thermal ALD of Ru on Ru(0001) from RuCl4, then SiH4, doses: 10 Pa for 2 s then 100 Pa for 10 s, with 5 s purges | a mean-field microkinetic model on rev-vdW-DF2 (worse than guessing on published processes) (remark: this model missed its lab check; some by-products' volatility is assumed; by-products leave only because the model's crowding weakens their binding; self-limited growth, with solid Ru2Si3 favoured) | net Ru growth per cycle at 100 °C: 4.5 atoms/nm²